Computed values

RPBE ΔSCF on r2SCAN+rVV10 geometries gives a surface Al atom (bonded to 6 Ni and 2 Al, and to Cl of the adsorbate; 0.2 Å above the adsorbate-free surface's top heavy atom; one of 2 alike) beside intact adsorbed AlMeCl2 on clean (110) surface of NiAl (adsorbate coverage of 1.08 per nm²) (remark: its lab check passed, but had no case like this; its calibration, in a metal, may not carry over) a core-level Al 2p3/2 binding energy (from the Fermi level, calibrated to one measured line) of 72.92 eV.

HSE06 ΔSCF on r2SCAN+rVV10 geometries predicts that a surface Al atom (bonded to 4 O and 2 F; 2.7 Å below the surface's top heavy atom) of am-Al2O3 with a surface F concentration of 7.2 at./nm² (remark: its lab check passed, but had no case like this; one small patch, and a learned potential made the glass; the surface is metastable, as it has a lower form; its calibration, in a metal, may not carry over) has a core-level Al 2p3/2 binding energy (from the vacuum level, calibrated to one measured line) of 81.95 eV.

HSE06 ΔSCF on r2SCAN+rVV10 geometries gives an Al atom (bonded to 3 C, and to O of the surface) of intact adsorbed Al2Me6 on α-cristobalite SiO2(101) with 4.9 single silanols per nm² (coverage 0.61 per nm²) (remark: its lab check passed, but had no case like this; partly dissociated, with a bond stretched by over 18%; its calibration, in a metal, may not carry over) a core-level Al 2p3/2 binding energy (from the vacuum level of the adsorbate-free surface, calibrated to one measured line) of 78.37 eV.

RPBE ΔSCF on r2SCAN+rVV10 geometries predicts that a surface Al atom (bonded to 6 Al, and to C of the adsorbate; 0.6 Å above the adsorbate-free surface's top heavy atom) beside reacted InMe3 (split into C2H6In (on Al) and CH3 (on Al)) on bare (111)-oriented aluminum surface (adsorbate coverage of 0.91 per nm²) (remark: its lab check passed, but had no case like this; other products may be lower) has a core-level Al 2p3/2 binding energy (from the Fermi level, calibrated to one measured line) of 72.60 eV and a core-level Al 2p3/2 binding-energy shift (relative to the substrate's own line) of -0.04 eV.

PBEsol ΔSCF on r2SCAN+rVV10 geometries gives a surface Al atom (bonded to 6 Ru and 4 Al, and to F and C of the adsorbate; level with the adsorbate-free surface's top heavy atom) beside reacted hexafluorobutadiene (split into 3 × F (on Al and Ru) and C4F3 (on Al and Ru)) on clean (110) surface of RuAl (adsorbate coverage of 1.00 per nm²) (remark: its lab check passed, but had no case like this; its calibration, in a metal, may not carry over; other products may be lower) a core-level Al 2p3/2 binding energy (from the Fermi level, calibrated to one measured line) of 72.78 eV.

r2SCAN ΔSCF on r2SCAN+rVV10 geometries predicts that a surface Al atom (bonded to 4 N; 2.4 Å below the surface's top heavy atom; one of 6 alike) of AlN(10-10), with one F on each top Al and one H on each top N (remark: its lab check passed, but had no case like this; its calibration, in a metal, may not carry over) has a core-level Al 2p3/2 binding energy (from the vacuum level, calibrated to one measured line) of 80.26 eV.